Computed values

BaAgSF (space group P4/nmm) by LAK → average volume per atom 22 Å³/atom